First-principles data

compound & space group & system & functional & result \\
\hline
TaNb$_4$Si$_3$ & No. 140 & - & PET-OMat-S (machine-learned potential) & lowest zone-center optical phonon frequency (negative if imaginary) 106.9 cm-1 \\
IrAl$_3$ & No. 194 & cobalt atom occupying an iridium lattice site, 12.5% Co-doped & r2SCAN & mean density of states in a window of roughly ±0.4 eV centred on E$_F$ 0.195 states/eV per atom \\